With PBE, we obtain for the (0001) face of hexagonal close-packed nickel (6.1-Å-thick slab) an electronic DOS in a window of about ±0.2 eV centered on the Fermi energy of 2.101 states/eV per atom, a spin polarization near the Fermi level of -84.05 % and a maximum site-projected spin moment of 0.746 μ_B. With HSE06@PBE, we obtain for a two-dimensional (2D) nanosheet of monoclinic Bi$_2$Sb$_2$SeTe$_5$ in C2/m (3 layers thick) an E$_{vac}$ − E$_{VBM}$ of 5.03 eV. Calculations on monoclinic Zr$_2$S$_2$SeTe in Pm with PBE+D3(BJ) (remark: doubtful) yield an electronic DOS in a window of about ±0.2 eV centered on the Fermi energy of 0.128 states/eV per atom. With PBE, we obtain for a neutral O vacancy in RuO2 in P42/mnm (24-atom cell, O-rich) (remark: doubtful: it includes the strain energy of another functional's geometry) a formation enthalpy of 3.44 eV. With PBEsol, we obtain for a (110)-oriented slab of ScTaGaAl (film thickness ~7 Å, plane indexed on the ordered lattice) a work function of 4.11 eV. Calculations on the neutral Sb vacancy ($\mathrm{V_{Sb}}$) in cubic GdSb (gadolinium antimonide) in Fm$\bar{3}$m (32-atom supercell) with PBEsol (remark: doubtful) yield a cell spin magnetic moment of 112.6 μ_B. With PBE, we obtain for the neutral Lu vacancy ($\mathrm{V_{Lu}}$) in rhombohedral Lu$_2$FeAl$_3$ in R$\bar{3}$m (24-atom cell, chemical potentials of the pure elements) a formation enthalpy of 2.21 eV. With PBEsol, we obtain for a neutral Mn vacancy in Mn2SSe in R-3m (28-atom cell, from the pure elements) a formation enthalpy of 0.37 eV. With PBE, we obtain for a Ge-on-Al substitution ($\mathrm{Ge_{Al}}$) in rhombohedral FeAl$_2$B$_6$ in R$\bar{3}$m (doped with 6.25% germanium) an electronic DOS in a window of about ±0.4 eV centered on the Fermi energy of 0.211 states/eV per atom, a spin polarization near the Fermi level of 30.71 %, a cell spin magnetic moment of 14.71 μ_B and a maximum site-projected spin moment of 1.760 μ_B. With r2SCAN, we obtain for PtPd3Ge4 in Cmc21 an average volume per atom of 16.2 Å^3/atom. Calculations on InGaN2 in P3m1 with PBE yield a unit-cell parameter a of 3.398 Å, a c of 5.562 Å, a crystal density of 6.345 g/cc, an average nearest-neighbour interatomic distance of 2.017 Å and a shortest nearest-neighbor distance of 1.946 Å. Calculations on a two-dimensional (2D) nanosheet of monoclinic SnPt$_2$S$_2$Se$_4$ in C2 (2 layers thick) with PBEsol (remark: doubtful) yield an electron band mass of 1.36 m₀. With r2SCAN, we obtain for rhombohedral Al$_2$AsSb in R3m an enthalpy of formation of -0.40 eV atom⁻¹. Calculations on As substituting for Ge in A15 V3Ge in Pm-3n (25% As) with PBEsol yield a unit-cell parameter a of 4.697 Å, an average bond length at the dopant site (12 nearest neighbors) of 2.614 Å and a relative variation of the volume per atom of -0.383 %. With PBE+D3(BJ), we obtain for Li substituting for Mg in MgHgS2 in R3m (1 in 7) (remark: doubtful: it includes the strain energy of another functional's geometry) a ΔE$_{sub}$ of 1.40 eV. With PET-OMat-S (machine-learned potential), we obtain for hexagonal MgMn$_6$Sn$_3$Ge$_3$ in P$\bar{6}$m2 an enthalpy of formation of -0.05 eV atom⁻¹.